DFT results

PET-OMAD-S (machine-learned potential) gives monoclinic Ga4InAs2N2Sb (Cm, monoclinic) a Hill-averaged shear modulus G_H of 40.35 GPa, an E_Hill of 103.8 GPa, a largest normal-mode wavenumber at the simulation cell's Brillouin-zone center of 555.9 1/cm, an alloy formation enthalpy from the Cm parent compounds InGa4As4Sb and InGa4N4Sb of 74.95 meV atom⁻¹, a Voigt-Reuss-Hill Poisson ratio ν_VRH of 0.286 and a polycrystalline P-wave velocity of 4.747 km s⁻¹.
MACE-MPA-0 (machine-learned potential) gives hexagonal ordered Zr2In0.5Al0.5 (P-6m2, hexagonal) a Hill-averaged shear modulus G_H of 49.88 GPa, an E_Hill of 128.8 GPa, a single-crystal elastic constant C11 of 164.8 GPa, a single-crystal elastic constant C12 of 84.82 GPa, a single-crystal elastic constant C13 of 54.42 GPa and a single-crystal elastic constant C33 of 206.9 GPa.
PET-OMat-S (machine-learned potential) predicts that Ba2AlTaO6 (Fm-3m) has a Hill-averaged shear modulus G_H of 89.63 GPa, an E_Hill of 227.1 GPa, a single-crystal elastic constant C11 of 236.2 GPa, a single-crystal elastic constant C12 of 125.2 GPa, a single-crystal elastic constant C44 of 123.6 GPa and a largest normal-mode wavenumber at the simulation cell's Brillouin-zone center of 747.2 1/cm.
PET-OMat-S (machine-learned potential) predicts that tetragonal GaInHgTe4 (I-4, tetragonal) has a Hill-averaged shear modulus G_H of 13.45 GPa, an E_Hill of 33.67 GPa, a single-crystal elastic constant C11 of 34.05 GPa, a single-crystal elastic constant C12 of 17.30 GPa, a single-crystal elastic constant C13 of 16.88 GPa and a single-crystal elastic constant C33 of 33.04 GPa.
PBEsol predicts that rhombohedral TaAgCl6 (R-3, rhombohedral) has a Hill-averaged shear modulus G_H of 9.45 GPa, an E_Hill of 24.00 GPa, a single-crystal elastic constant C11 of 27.28 GPa, a single-crystal elastic constant C12 of 8.58 GPa and a single-crystal elastic constant C13 of 12.18 GPa.
PET-OMAD-S (machine-learned potential) gives orthorhombic In2Ga2P3Bi (Cmm2, orthorhombic) a Hill-averaged shear modulus G_H of 26.45 GPa, an E_Hill of 68.99 GPa, a Voigt-Reuss-Hill Poisson ratio ν_VRH of 0.304, a polycrystalline P-wave velocity of 4.128 km s⁻¹, a v_t (polycrystal) of 2.189 km s⁻¹ and a Debye characteristic temperature from elastic data of 248.3 K.
MACE-MPA-0 (machine-learned potential) predicts that rhombohedral Zr2FeLiO6 (R3, rhombohedral) has a Hill-averaged shear modulus G_H of 54.86 GPa, an E_Hill of 144.0 GPa, a single-crystal elastic constant C11 of 228.2 GPa, a single-crystal elastic constant C12 of 106.4 GPa, a single-crystal elastic constant C13 of 71.51 GPa and a single-crystal elastic constant C33 of 205.9 GPa.
PET-OMat-S (machine-learned potential) predicts that hexagonal Au2Pd3La (P6/mmm, hexagonal) has a Hill-averaged shear modulus G_H of 45.46 GPa, an E_Hill of 121.0 GPa, a single-crystal elastic constant C11 of 178.4 GPa, a single-crystal elastic constant C12 of 91.18 GPa, a single-crystal elastic constant C13 of 76.07 GPa and a single-crystal elastic constant C33 of 231.3 GPa.
SevenNet-l3i5 (machine-learned potential) predicts that monoclinic SnCdK2S4 (C2, monoclinic) has a Hill-averaged shear modulus G_H of 8.90 GPa, an E_Hill of 23.33 GPa, a Voigt-Reuss-Hill Poisson ratio ν_VRH of 0.311, a polycrystalline P-wave velocity of 3.271 km s⁻¹, a v_t (polycrystal) of 1.713 km s⁻¹ and a Debye characteristic temperature from elastic data of 183.7 K.
MACE-MPA-0 (machine-learned potential) gives tetragonal ordered AgZn0.5Cd0.5 (I-4m2, tetragonal) a Hill-averaged shear modulus G_H of 15.37 GPa, an E_Hill of 43.00 GPa, a single-crystal elastic constant C11 of 78.66 GPa, a single-crystal elastic constant C12 of 74.12 GPa, a single-crystal elastic constant C13 of 60.38 GPa and a single-crystal elastic constant C33 of 91.51 GPa.
EAM (force field) gives trigonal Ti3W2Ta4 (P-3m1, trigonal) a Hill-averaged shear modulus G_H of 65.64 GPa, an E_Hill of 173.7 GPa, a single-crystal elastic constant C11 of 272.5 GPa, a single-crystal elastic constant C12 of 120.6 GPa, a single-crystal elastic constant C13 of 99.96 GPa and a single-crystal elastic constant C33 of 288.4 GPa.
PBEsol predicts that SiSeS (I212121) has a Hill-averaged shear modulus G_H of 17.36 GPa, an E_Hill of 42.22 GPa, a largest normal-mode wavenumber at the simulation cell's Brillouin-zone center of 526.0 1/cm, an alloy formation enthalpy from the I-42d parent compounds SiS2 and SiSe2 of 6.411 meV atom⁻¹, a Voigt-Reuss-Hill Poisson ratio ν_VRH of 0.216 and a polycrystalline P-wave velocity of 3.829 km s⁻¹.
PBEsol gives rhombohedral TaSc2LiO6 (R3, rhombohedral) a Hill-averaged shear modulus G_H of 63.41 GPa, an E_Hill of 160.8 GPa, a single-crystal elastic constant C11 of 241.0 GPa, a single-crystal elastic constant C12 of 107.0 GPa and a single-crystal elastic constant C13 of 52.46 GPa.
MACE-MPA-0 (machine-learned potential) predicts that Hf3W3Ge2Si (P-62m) has a Hill-averaged shear modulus G_H of 91.31 GPa, an E_Hill of 238.3 GPa, a single-crystal elastic constant C11 of 318.5 GPa, a single-crystal elastic constant C12 of 141.8 GPa, a single-crystal elastic constant C13 of 148.1 GPa and a single-crystal elastic constant C33 of 321.2 GPa.
MACE-MPA-0 (machine-learned potential) gives Hf4N3O (Cmmm) a Hill-averaged shear modulus G_H of 97.20 GPa, an E_Hill of 258.8 GPa, a Voigt-Reuss-Hill Poisson ratio ν_VRH of 0.331, a polycrystalline P-wave velocity of 5.317 km s⁻¹, a v_t (polycrystal) of 2.671 km s⁻¹ and a Debye characteristic temperature from elastic data of 392.2 K.
HSE06 predicts that orthorhombic RuGe2 (Pnnm, orthorhombic) has a Hill-averaged shear modulus G_H of 84.78 GPa, an E_Hill of 198.4 GPa, a Voigt-Reuss-Hill Poisson ratio ν_VRH of 0.170, a polycrystalline P-wave velocity of 5.066 km s⁻¹, a v_t (polycrystal) of 3.193 km s⁻¹ and a Debye characteristic temperature from elastic data of 411.8 K.